Simulation summary

crystal, symmetry, case, method, remark, electron affinity χ [eV]
Mg2TiO4, P4122, "(001) surface, ending in half a plane of Mg over O, from the bulk band edges", HSE06, -, 2.00
AgMg2InSe4 (101), I-42m, "terminated by half a plane of Ag, with Se beneath, from the bulk band edges", HSE06, -, 4.16
KMgP (001), P4/nmm, "K-terminated, with P beneath, from the bulk band edges", HSE06, -, -0.26
ErMoB4 (211), Pbam, "Mo2B7-terminated, with Er2B beneath, from the bulk band edges", r2SCAN, 4f levels left out, 3.95
Pr2O2Se (praseodymium oxyselenide), P-3m1, "(0001) slab, O-terminated, with Pr beneath, from the bulk band edges", HSE06, 4f levels left out, 1.84
Mg2SeS (10-17), R-3m, "terminated by half a plane of S, with Mg beneath, from the bulk band edges", r2SCAN, -, 3.06
BiCr3(BO3)4 (01-12), R32, "O-terminated, with BiBO (out of BiCrB2O2) and O beneath, from the bulk band edges", r2SCAN+U, -, 2.44
Sc7V9O24, P1, "(10-1) surface, ending in Sc over Sc2O5, from the bulk band edges", r2SCAN+U, -, 2.55
ZnBe2Se3 (010), Cc, "ZnBeSe-terminated, with Se beneath, from the bulk band edges", HSE06, -, 2.78
BaY2ZnO5 (011), Pnma, "Zn-terminated, with O beneath, from the bulk band edges", r2SCAN, -, 0.92
CO2, P42/mnm, "(001) surface, ending in CO2 over CO2, from the bulk band edges", r2SCAN+rVV10, -, 1.41
AgCuCdSiS4, I-4, "(112) surface, ending in S over AgCuCdSi, from the bulk band edges", HSE06, -, 5.10
CaAl2Ge2O8 (0001), P-3, "terminated by half a plane of Ca, with 3 O beneath, from the bulk band edges", r2SCAN, -, 1.24
NaBeAs (10-10), P63/mmc, "terminated by half a plane of Na, with BeAs beneath, from the bulk band edges", r2SCAN, -, 1.05
Zn2SeS, P3m1, "(11-20) surface, ending in Zn2SeS over Zn2SeS, from the bulk band edges", r2SCAN, -, 3.84
ZnNiPdF6 (10-10), P-31c, "terminated by half a plane of Pd2F4, with ZnNiF4 beneath, from the bulk band edges", r2SCAN+U, -, 5.66
UH12C8O6 (001), P-1, "terminated by half a plane of U, with O beneath, from the bulk band edges", r2SCAN+rVV10, -, 3.04
LiGeTaO5 (001), C2/c, "terminated by half a plane of LiGeO, with O beneath, from the bulk band edges", HSE06, -, 3.08
CaSeO4, I41/a, "(112) surface, ending in O over O, O and O, from the bulk band edges", r2SCAN, -, 3.85
InGeTaS5 (1-11), P-1, "S-terminated, with 2 S beneath, from the bulk band edges", HSE06, -, 5.24
Sn7GeO16 (010), Immm, "terminated by 4 O, with Sn7GeO8 beneath, from the bulk band edges", r2SCAN, -, 6.28
Ba2LaTaO6 (001), C2/m, "terminated by half a plane of La, with O beneath, from the bulk band edges", r2SCAN, -, -0.92
Na2BaMg(PO4)2 (01-12), P-3, "O-terminated, with NaO beneath, from the bulk band edges", HSE06, -, 0.67
NaNd2OsO6 (010), P21/c, "O-terminated, with O and Nd beneath, from the bulk band edges", r2SCAN, 4f levels left out, 3.52